First-principles data

- GdNiZn (P-62m), (11-21) slab, slab: large: learned potential, on a structure that it relaxed and DFT didn't adsorption energy of OH by a learned potential, on a structure that it relaxed and DFT didn't -1.93 eV, adsorption energy of OOH by a learned potential, on a structure that it relaxed and DFT didn't 1.53 eV, adsorption energy of OH less that of OOH by a learned potential, on a structure that it relaxed and DFT didn't -3.467 eV
- Hf3Cr2Ga6 (Pmmn), (011) slab: learned potential, on a structure that it relaxed and DFT didn't adsorption energy of OH by a learned potential, on a structure that it relaxed and DFT didn't -1.93 eV
- AlVO3 (R-3), (0001) slab: learned potential, on a structure that it relaxed and DFT didn't adsorption energy of OH by a learned potential, on a structure that it relaxed and DFT didn't -1.31 eV